| formula | space group | case | theory | Bader charge on B for defect charge state q = +6 [e] | Bader charge on B for defect charge state q = +5 [e] | Bader charge on B for defect charge state q = +4 [e] |
|---|---|---|---|---|---|---|
| monoclinic ordered Sc₀.₁₂₅Al₀.₈₇₅N | Cm | B substituting for N, an ordered alloy, on the 2a site with 4 Al neighbours at a mean 1.94 Å | DFT-r2SCAN | 2.24 | 2.23 | 2.18 |